* SnSi5 (I-4m2, No. 119): WC formation enthalpy 0.09 eV per atom
* FeOCl-type ZrNI: PBE+D3(BJ) hole eff. mass (directional harmonic avg.) 0.376 m_e